First-principles data

According to ωB97M-V//ωB97X-D3(BJ), the gas-phase dissociation SbEtCl2⁻ → SbEtCl + Cl⁻ (remark: not checked against measurements) has a ΔE of dissociation at 0 K of 1.48 eV.
According to ωB97M-V//ωB97X-D3(BJ), the gas-phase dissociation Ge2H6⁺ → GeH3⁺ + GeH3 (remark: not checked against measurements) has a ΔE of dissociation at 0 K of 1.56 eV.
According to ωB97M-V//ωB97X-D3(BJ), the unimolecular decomposition of the free TaCl₂(OH) cation to Cl + TaCl(OH)⁺ (remark: not checked against measurements) has a ΔE of dissociation at 0 K of 5.00 eV.
According to ωB97M-V//ωB97X-D3(BJ), the dissociation of Sc(OH)₂⁺ into Sc(OH) and OH⁺ in the gas phase (remark: not checked against measurements; spin-contaminated) has a ΔE of dissociation at 0 K of 12.07 eV.
At the ωB97M-V//ωB97X-D3(BJ) level, the gas-phase dissociation tBu-dad⁺ → (CH3)3CNCHCHN⁺ (as loosely held pieces) + tBu (parent molecule: 1,4-di-tert-butyl-1,4-diazabutadiene) (remark: not checked against measurements; the ion is at best metastable) shows a ΔE of dissociation at 0 K of 0.73 eV.
According to ωB97M-V//ωB97X-D3(BJ), the reaction GeOCl₂⁺(g) → GeCl₂(g) + O⁺(g) (remark: not checked against measurements) has a ΔE of dissociation at 0 K of 6.64 eV.
At the ωB97M-V//ωB97X-D3(BJ) level, the gas-phase dissociation Mo(NtBu)2(NH2)⁺ → Mo(NtBu)(NH2)⁺ + NtBu (remark: not checked against measurements) shows a ΔE of dissociation at 0 K of 4.51 eV.
At the ωB97M-V//ωB97X-D3(BJ) level, the reaction SiHClBrI⁺(g) → SiHBrI(g) + Cl⁺(g) (remark: not checked against measurements) shows a ΔE of dissociation at 0 K of 7.87 eV.
At the ωB97M-V//ωB97X-D3(BJ) level, the gas-phase dissociation WHF2⁺ → WHF⁺ + F (remark: not checked against measurements) shows a ΔE of dissociation at 0 K of 5.95 eV.
At the ωB97M-V//ωB97X-D3(BJ) level, gas-phase elimination of an atomic hydrogen anion from ZnH(SH)⁻ to leave Zn(SH) (remark: not checked against measurements) shows a ΔE of dissociation at 0 K of 2.72 eV.
According to ωB97M-V//ωB97X-D3(BJ), the gas-phase dissociation GaCl2(NHtBu)⁻ → GaCl2 + NHtBu⁻ (remark: not checked against measurements) has a ΔE of dissociation at 0 K of 3.89 eV.
According to ωB97M-V//ωB97X-D3(BJ), the dissociation of AlHBr₂⁻ into AlBr₂⁻ and H in the gas phase (remark: not checked against measurements) has a ΔE of dissociation at 0 K of 1.96 eV.